Simulation summary

Formula & Space group & Case & Functional & Remark & Result \\
\hline
Sc$_{2}$Ti$_{3}$Ir & R-3m, no. 166 & - & SCAN+rVV10 & - & net moment 0.66 μB per atom \\
Hg$_{3}$As$_{2}$I$_{2}$ & C2/m, no. 12 & - & rVV10 & without LO-TO splitting & top optical phonon 210 cm⁻¹ \\
ordered ZnS$_{0.25}$Se$_{0.75}$ & P3m1, no. 156 & pressure: 6 GPa & DFT (LDA) & - & computed smallest direct gap 1.411 eV \\
half-Heusler ScNiBi & F-43m & - & rSCAN & - & volume 19.9 Å³ per atom \\